First-principles data

crystal	symmetry	measured	method	result
Rb2PbF6	P-3m1	-	DFT-r2SCAN	clamped-ion dielectric permittivity ε(∞) 2.29
rhombohedral Li2HfWO6	R3	-	DFT-r2SCAN	clamped-ion dielectric permittivity ε(∞) 4.73; frequency of the lowest Γ-point optical mode 145 cm⁻¹; ω_max(Γ) with LO–TO splitting 907 cm⁻¹; mean infrared-active phonon frequency 185 cm⁻¹
RbKI2Br4	P2/m	-	DFT-r2SCAN	clamped-ion dielectric permittivity ε(∞) 4.21
tetragonal KAg2SbS4	I-42m	-	DFT-r2SCAN	clamped-ion dielectric permittivity ε(∞) 6.08
KLiBeH4	P63	-	DFT-r2SCAN	clamped-ion dielectric permittivity ε(∞) 2.62; frequency of the lowest Γ-point optical mode 96 cm⁻¹; ω_max(Γ) with LO–TO splitting 1763 cm⁻¹
ThMg2C2	P-3m1	-	HSE06+D3	clamped-ion dielectric permittivity ε(∞) 11.86; frequency of the lowest Γ-point optical mode 154 cm⁻¹; ω_max(Γ) with LO–TO splitting 579 cm⁻¹
monoclinic MgPH	C2	-	DFT-r2SCAN	clamped-ion dielectric permittivity ε(∞) 5.28; frequency of the lowest Γ-point optical mode 87 cm⁻¹; ω_max(Γ) with LO–TO splitting 2389 cm⁻¹; mean infrared-active phonon frequency 184 cm⁻¹
orthorhombic InO(OH)	Pmn21	-	DFT-r2SCAN	clamped-ion dielectric permittivity ε(∞) 3.85; frequency of the lowest Γ-point optical mode 106 cm⁻¹; ω_max(Γ) with LO–TO splitting 2818 cm⁻¹; mean infrared-active phonon frequency 295 cm⁻¹
Li3In3Mo2O12	R3	-	DFT-r2SCAN	clamped-ion dielectric permittivity ε(∞) 5.08; frequency of the lowest Γ-point optical mode 103 cm⁻¹; ω_max(Γ) with LO–TO splitting 863 cm⁻¹
orthorhombic NaHfF5	Cmcm	-	DFT-r2SCAN	clamped-ion dielectric permittivity ε(∞) 2.05; frequency of the lowest Γ-point optical mode 45 cm⁻¹; ω_max(Γ) with LO–TO splitting 615 cm⁻¹
rhombohedral TlZn(CN)3	R-3c	-	DFT-r2SCAN	clamped-ion dielectric permittivity ε(∞) 2.58; frequency of the lowest Γ-point optical mode -45 cm⁻¹; ω_max(Γ) with LO–TO splitting 2221 cm⁻¹
trigonal Cs8Hf4SbF21	P3m1	-	DFT-r2SCAN	clamped-ion dielectric permittivity ε(∞) 2.77; minimum optical vibrational frequency 13 cm⁻¹; ω_max(Γ) with LO–TO splitting 576 cm⁻¹; maximum principal refractive index n_max 1.85; largest principal component of the Born dynamical charge on hafnium 10.05 e
rock salt AgBr	-	electronic permittivity 4.6	DFT-r2SCAN	clamped-ion dielectric permittivity ε(∞) 5.22; minimum optical vibrational frequency 82 cm⁻¹; ω_max(Γ) with LO–TO splitting 127 cm⁻¹; in-phase vibration frequency of Ag and its periodic replicas 65 cm⁻¹
orthorhombic Cu3TaTe2Se2	Cmm2	-	DFT-r2SCAN	clamped-ion dielectric permittivity ε(∞) 7.52; frequency of the lowest Γ-point optical mode 67 cm⁻¹; ω_max(Γ) with LO–TO splitting 279 cm⁻¹; 1/ε∞ − 1/ε_0 0.0048
NaBiCr2O8	I-4m2	-	DFT-r2SCAN	clamped-ion dielectric permittivity ε(∞) 4.44; frequency of the lowest Γ-point optical mode 36 cm⁻¹; ω_max(Γ) with LO–TO splitting 1002 cm⁻¹; mean infrared-active phonon frequency 70 cm⁻¹
tetragonal TlBaLaF6	I4mm	-	DFT-PBEsol	clamped-ion dielectric permittivity ε(∞) 2.73; frequency of the lowest Γ-point optical mode 41 cm⁻¹; ω_max(Γ) with LO–TO splitting 371 cm⁻¹
Rb2LiScF6	Fm-3m	-	DFT-r2SCAN	clamped-ion dielectric permittivity ε(∞) 2.23; frequency of the lowest Γ-point optical mode 103 cm⁻¹; ω_max(Γ) with LO–TO splitting 539 cm⁻¹; mean infrared-active phonon frequency 171 cm⁻¹
layered alpha-LiAlO2	-	-	DFT-r2SCAN	clamped-ion dielectric permittivity ε(∞) 2.91; minimum optical vibrational frequency 258 cm⁻¹; ω_max(Γ) with LO–TO splitting 856 cm⁻¹; 1/ε∞ − 1/ε_0 0.253
rhombohedral Na2LiAlF6	R-3	-	DFT-r2SCAN	clamped-ion dielectric permittivity ε(∞) 1.90; minimum optical vibrational frequency -28 cm⁻¹; ω_max(Γ) with LO–TO splitting 703 cm⁻¹
Mg4Nb2O9	P-3c1	-	DFT-r2SCAN	clamped-ion dielectric permittivity ε(∞) 3.80; frequency of the lowest Γ-point optical mode 87 cm⁻¹; ω_max(Γ) with LO–TO splitting 809 cm⁻¹
orthorhombic LaSI	Pmmn	-	DFT-r2SCAN	clamped-ion dielectric permittivity ε(∞) 4.24
K2GeF6	P-3m1	-	DFT-r2SCAN	clamped-ion dielectric permittivity ε(∞) 2.03; frequency of the lowest Γ-point optical mode 87 cm⁻¹; ω_max(Γ) with LO–TO splitting 646 cm⁻¹
orthorhombic GeB2O5	Pna21	-	DFT-r2SCAN	clamped-ion dielectric permittivity ε(∞) 2.44; frequency of the lowest Γ-point optical mode 62 cm⁻¹; ω_max(Γ) with LO–TO splitting 1456 cm⁻¹
half-Heusler FeTiTe	-	-	DFT-r2SCAN	clamped-ion dielectric permittivity ε(∞) 19.22; minimum optical vibrational frequency 235 cm⁻¹; ω_max(Γ) with LO–TO splitting 363 cm⁻¹; average Fe BEC -6.78 e; maximum principal refractive index n_max 4.38